According to r2SCAN+rVV10, monoclinic Rb8PbGe3S12 in Cm has a volume of 30.8 A^3/atom.
According to r2SCAN, CaCuSnS2 in Pm has a volume of 21.8 A^3/atom.
According to r2SCAN+rVV10, tetragonal zinc manganese chromium telluride ZnMnCrTe3 in I4mm has a volume of 23.5 A^3/atom.
According to r2SCAN, Hf2Fe17 in P63/mmc has a volume of 13.0 A^3/atom.